ZrTiPt2Si2 (P-4m2)
functional: SevenNet-l3i5 (machine-learned potential)
Hill-averaged shear modulus G_H: 36.86 GPa
Hill Young's modulus E_H: 102.2 GPa
C11: 205.0 GPa
C12: 121.0 GPa
C13: 128.8 GPa
C33: 183.7 GPa